Computed values

- the (21-31) twin boundary in WC-type MoP: r2SCAN + Landauer transport (remark: this method missed its lab check on pure metals' clean boundaries) RA product 1.85 fΩ m², mean electron reflectance 53.6 %, areal Landauer conductance 0.2895 ×10¹⁵ S/m²
- bcc Mo(110) / about 7 Å of melt-quenched MoO2 / hcp Ru(0001) junction, the lowest in energy of 3 small samples, listed from the bottom up, matched at 14:15 surface cells, strained by up to 1.4%, each crystal's close-packed rows turned from the last one's by 11°: LDA + Landauer transport (remark: the same calculation in r2SCAN missed its lab check on sharp joins of pure metals; a learned potential made the glass; the film has reacted with the leads; its magnetic state is unsure) RA product 4.66 fΩ m², average electron reflection coefficient, incident from the bottom Mo 84.9 %, mean probability of electron backscattering into the upper Ru for incidence from that side 88.8 %, areal Landauer conductance 0.1865 ×10¹⁵ S/m²
- the asymmetric 107° grain boundary (3 1 -7)/(-1 -5 7) in C54 TiSi2, with a the shortest axis and c the longest: LAK + Landauer transport (remark: the same calculation in r2SCAN missed its lab check on pure metals' clean boundaries; a form of nearly equal energy has another resistance) RA product 1.96 fΩ m², mean electron reflectance 54.4 %, areal Landauer conductance 0.2774 ×10¹⁵ S/m²
- the Al-terminated θ-CuAl2(110) / CsCl-type RhAl(110) junction, listed from the bottom up, matched at 5:8 surface cells, strained by up to 0.4%, each crystal's close-packed rows turned from the last one's by 22°: r2SCAN + Landauer transport (remark: this method missed its lab check on sharp joins of pure metals; an idealized interface) RA product 2.72 fΩ m², mean electron reflection coefficient for incidence from the bottom CuAl2 layer 75.2 %, mean reflection probability, electrons incident from upper RhAl 45.4 %, areal Landauer conductance 0.2216 ×10¹⁵ S/m²
- bcc W(110) / C11b WSi2(110) junction, stack order bottom → top, 10:4 coincidence-lattice match, strained by at most 0.5%, twist angle 5° between consecutive crystals' close-packed rows: LAK + Landauer transport (remark: the same calculation in r2SCAN missed its lab check on sharp joins of pure metals; an idealized interface; sensitive to the cell, as the crystal has few channels) RA product 11.2 fΩ m², average electron reflection coefficient, incident from the bottom W 90.9 %, mean reflection probability, electrons incident from upper WSi2 50.9 %, areal Landauer conductance 0.06340 ×10¹⁵ S/m²
- fcc Cu(111) / 7 atomic planes of Ta-terminated rock-salt TaN(111) / 3 atomic planes of bcc Ta(110) / fcc Cu(111) junction, listed from the bottom up, matched at 19:13:14:19 surface cells, strained by up to 3.9%, each crystal's close-packed rows turned from the last one's by 10° then 16° then 7°, the two leads aligned: LAK + Landauer transport (remark: the same calculation in r2SCAN missed its lab check on sharp joins of pure metals; an idealized interface) RA product 3.54 fΩ m², mean electron reflectance 79.8 %, areal Landauer conductance 0.2252 ×10¹⁵ S/m²
- the CsCl-type NiAl(110) / 3 atomic planes of Ta-terminated rock-salt TaN(111) / CsCl-type NiAl(110) junction, listed from the bottom up, matched at 8:11:8 surface cells, strained by up to 2.4%, each crystal's close-packed rows turned from the last one's by 8° then 8°: PBEsol + Landauer transport (remark: the same calculation in r2SCAN missed its lab check on sharp joins of pure metals; an idealized interface) RA product 1.60 fΩ m², mean electron reflectance 62.4 %, areal Landauer conductance 0.3887 ×10¹⁵ S/m²
- CsCl-type NiAl(110) / S (6.9 atoms/nm²) / CsCl-type NiAl(110) stack, lower layer first, close-packed rows parallel: r2SCAN + Landauer transport (remark: this method missed its lab check on sharp joins of pure metals; an idealized interface) RA product 1.20 fΩ m², mean electron reflectance 55.2 %, areal Landauer conductance 0.4604 ×10¹⁵ S/m²
- Σ13 (320)[001] symmetric tilt grain boundary in rock-salt TiC: LAK + Landauer transport (remark: the same calculation in r2SCAN missed its lab check on pure metals' clean boundaries) RA product 6.84 fΩ m², mean electron reflectance 68.9 %, areal Landauer conductance 0.1007 ×10¹⁵ S/m²
- Σ37 (743)[-111] symmetric tilt grain boundary in bcc Ta: r2SCAN + Landauer transport (remark: this method missed its lab check; may include another fault beside the boundary; may depend on the cell's size; the boundary changed form in its last relaxation) RA product 0.574 fΩ m², mean electron reflectance 49.7 %, areal Landauer conductance 0.8670 ×10¹⁵ S/m²
- θ-CuAl2(110)/O (8.2 nm⁻²)/θ-CuAl2(110) junction with Al termination below and Al2 termination above, lower layer first, close-packed rows parallel: LAK + Landauer transport (remark: the same calculation in r2SCAN missed its lab check on sharp joins of pure metals; an idealized interface) RA product 1.10 fΩ m², mean electron reflectance 49.2 %, areal Landauer conductance 0.4469 ×10¹⁵ S/m²
- bcc Mo(110) / MnP-type PdSi(010) junction, stack order bottom → top, 15:3 coincidence-lattice match, strained by at most 2.6%, twist angle 2° between consecutive crystals' close-packed rows: r2SCAN + Landauer transport (remark: this method missed its lab check on sharp joins of pure metals; an idealized interface; may not be converged) RA product 2.54 fΩ m², average electron reflection coefficient, incident from the bottom Mo 78.5 %, mean reflection probability, electrons incident from upper PdSi 50.0 %, areal Landauer conductance 0.2528 ×10¹⁵ S/m²
- the Σ37 (743)[-111] symmetric tilt grain boundary in fcc Rh: LAK + Landauer transport (remark: the same calculation in r2SCAN missed its lab check) RA product 0.394 fΩ m², mean electron reflectance 47.9 %, areal Landauer conductance 1.215 ×10¹⁵ S/m²
- (111)-oriented rocksalt-TiN/fcc-Cu heterointerface with N termination on the TiN side, stack order bottom → top, 9:13 coincidence-lattice match, strained by at most 0.8%, twist angle 14° between consecutive crystals' close-packed rows: LAK + Landauer transport (remark: the same calculation in r2SCAN missed its lab check on sharp joins of pure metals; an idealized interface) RA product 1.83 fΩ m², mean electron reflection coefficient for incidence from the bottom TiN layer 71.6 %, mean probability of electron backscattering into the upper Cu for incidence from that side 66.3 %, areal Landauer conductance 0.3757 ×10¹⁵ S/m²
- CsCl-type RuAl(110) / 4 atomic planes of Mo2N (fcc metal with ordered N in half of its octahedral holes)(001) / CsCl-type RuAl(110) junction, lowest layer named first, shared in-plane supercell holding 7:5:7 surface cells, peak strain 1.2%, angle between close-packed rows across the lower interface 9°, across the upper 9°: r2SCAN + Landauer transport (remark: this method missed its lab check on sharp joins of pure metals; an idealized interface; it has moments that may be an artifact) RA product 3.74 fΩ m², mean electron reflectance 83.6 %, areal Landauer conductance 0.2238 ×10¹⁵ S/m²
- Ru(0001)/a-TiN/Ru(0001) sandwich with a roughly 15 Å melt-quenched TiN layer between hcp Ru electrodes, mean of 3 small samples, listed from the bottom up, close-packed rows parallel: r2SCAN + Landauer transport (remark: this method missed its lab check on sharp joins of pure metals; a learned potential made the glass) RA product 5.86 fΩ m²
- WSi2(110)/N/WSi2(110) contact (C11b leads, 7.1 N atoms/nm²), lower layer first, close-packed rows parallel: PBEsol + Landauer transport (remark: the same calculation in r2SCAN missed its lab check on sharp joins of pure metals; an idealized interface; sensitive to the cell, as the crystal has few channels; a lower structure may exist) RA product 11.8 fΩ m², mean electron reflectance 61.9 %, areal Landauer conductance 0.05226 ×10¹⁵ S/m²
- the Σ59 (7-13)[11-2] symmetric tilt grain boundary in rock-salt HfN: PBEsol + Landauer transport (remark: the same calculation in r2SCAN missed its lab check on pure metals' clean boundaries) RA product 1.63 fΩ m², mean electron reflectance 64.7 %, areal Landauer conductance 0.3967 ×10¹⁵ S/m²
- bcc W(110)/W(110) interface with 12.3 × 10¹⁴ Si atoms/cm² between the two sides, lower layer first, close-packed rows parallel: LAK + Landauer transport (remark: the same calculation in r2SCAN missed its lab check on sharp joins of pure metals; an idealized interface) RA product 1.93 fΩ m², mean electron reflectance 57.3 %, areal Landauer conductance 0.2972 ×10¹⁵ S/m²
- the a fault with a vector of about [0.62 -0.62 0.62], which began as the antiphase boundary on (1 2 1) with displacement vector 1/2[1 -1 1] in CsCl-type OsAl: r2SCAN + Landauer transport (remark: this method missed its lab check on pure metals' clean boundaries; it slid to another displacement vector as it relaxed) RA product 1.33 fΩ m², mean electron reflectance 64.6 %, areal Landauer conductance 0.4847 ×10¹⁵ S/m²
- Σ25 (430)[001] symmetric tilt grain boundary in fluorite CoSi2: r2SCAN + Landauer transport (remark: this method missed its lab check on pure metals' clean boundaries; a lower structure may exist; may depend on the cell's size; its magnetic state is unsure) RA product 1.40 fΩ m², mean electron reflectance 52.9 %, areal Landauer conductance 0.3765 ×10¹⁵ S/m²
- Σ5 (310)[001] symmetric tilt grain boundary in CsCl-type RuAl: r2SCAN + Landauer transport (remark: this method missed its lab check on pure metals' clean boundaries; may not be converged) RA product 2.38 fΩ m², mean electron reflectance 75.7 %, areal Landauer conductance 0.3176 ×10¹⁵ S/m²
- D513 Ni2Al3(11-20) / 7 atomic planes of N-terminated rock-salt TiN(111) / D513 Ni2Al3(11-20) junction, lowest layer named first, shared in-plane supercell holding 3:14:3 surface cells, peak strain 4.1%, angle between close-packed rows across the lower interface 17°, across the upper 17°: r2SCAN + Landauer transport (remark: this method missed its lab check on sharp joins of pure metals; an idealized interface; it has moments that may be an artifact; a lower structure may exist) RA product 6.70 fΩ m², mean electron reflectance 78.8 %, areal Landauer conductance 0.1177 ×10¹⁵ S/m²
- asymmetric 35.4° grain boundary (1 -4 1)/(-11 -4 5) (Σ27) in CsCl-type ScAl: PBEsol + Landauer transport (remark: the same calculation in r2SCAN missed its lab check on pure metals' clean boundaries; a lower structure may exist; may depend on the cell's size) RA product 4.04 fΩ m², average electron reflection coefficient, incident from the (1 -4 1) grain 60.4 %, average electron reflection coefficient, incident from the (-11 -4 5) grain 60.6 %, areal Landauer conductance 0.1496 ×10¹⁵ S/m²
- Ni substituting for Si at the asymmetric 104° grain boundary (2 -3 5)/(-1 0 -1) in MnP-type NiSi, lowest arrangement found, 1.58 antisite atoms per nm²: LAK + Landauer transport (remark: the same calculation in r2SCAN missed its lab check on pure metals' clean boundaries; may depend on the cell's size; may not be converged) RA product 2.00 fΩ m², average electron reflection coefficient, incident from the (2 -3 5) grain 52.7 %, average electron reflection coefficient, incident from the (-1 0 -1) grain 56.0 %, areal Landauer conductance 0.2718 ×10¹⁵ S/m²
- the (22-45)[1-100] symmetric tilt grain boundary in hcp Ru: LAK + Landauer transport (remark: the same calculation in r2SCAN missed its lab check) RA product 0.609 fΩ m², mean electron reflectance 51.2 %, areal Landauer conductance 0.8405 ×10¹⁵ S/m²
- Σ67 (337)[1-10] symmetric tilt grain boundary in rock-salt TaC: LAK + Landauer transport (remark: the same calculation in r2SCAN missed its lab check on pure metals' clean boundaries) RA product 1.80 fΩ m², mean electron reflectance 66.4 %, areal Landauer conductance 0.3694 ×10¹⁵ S/m²
- the Lu-rich antiphase boundary on (1 0 1) with displacement vector 1/2[1 -1 0] in L12 Al3Lu: r2SCAN + Landauer transport (remark: this method missed its lab check on pure metals' clean boundaries) RA product 1.39 fΩ m², mean electron reflectance 44.3 %, areal Landauer conductance 0.3175 ×10¹⁵ S/m²
- bcc-W(110)/fcc-Cu(111) interface at an interfacial O coverage of 7 atoms nm⁻², stack order bottom → top, 14:18 coincidence-lattice match, strained by at most 1.3%, twist angle 6° between consecutive crystals' close-packed rows: PBEsol + Landauer transport (remark: the same calculation in r2SCAN missed its lab check on sharp joins of pure metals; an idealized interface) RA product 1.67 fΩ m², average electron reflection coefficient, incident from the bottom W 57.8 %, mean probability of electron backscattering into the upper Cu for incidence from that side 66.6 %, areal Landauer conductance 0.3729 ×10¹⁵ S/m²
- hcp Ru(0001) / B20 CoSi(001) junction, stack order bottom → top, 15:5 coincidence-lattice match, strained by at most 1.2%, twist angle 3° between consecutive crystals' close-packed rows: r2SCAN + Landauer transport (remark: this method missed its lab check on sharp joins of pure metals; an idealized interface; sensitive to the cell, as the crystal has few channels) RA product 26.1 fΩ m², average electron reflection coefficient, incident from the bottom Ru 98.3 %, mean reflection probability, electrons incident from upper CoSi 55.0 %, areal Landauer conductance 0.02938 ×10¹⁵ S/m²
- the fcc Rh(111) / about 15 Å of melt-quenched TaN / fcc Rh(111) junction, the lowest in energy of 3 small samples, listed from the bottom up, close-packed rows parallel, the two leads aligned: LAK + Landauer transport (remark: the same calculation in r2SCAN missed its lab check on sharp joins of pure metals; a learned potential made the glass) RA product 9.52 fΩ m², mean electron reflectance 95.5 %, areal Landauer conductance 0.1004 ×10¹⁵ S/m²
- Σ77 (8-23)[11-2] symmetric tilt grain boundary in CsCl-type RhAl: PBEsol + Landauer transport (remark: the same calculation in r2SCAN missed its lab check on pure metals' clean boundaries) RA product 2.72 fΩ m², mean electron reflectance 55.1 %, areal Landauer conductance 0.2027 ×10¹⁵ S/m²